Calculated properties

formula  space group  functional  remark  highest phonon frequency at q = 0 for the cell used in the calculation [cm^-1]
cubic NaLi<sub>3</sub>HfS<sub>4</sub>  P-43m  vdW-DF3-opt1  doubtful  447.2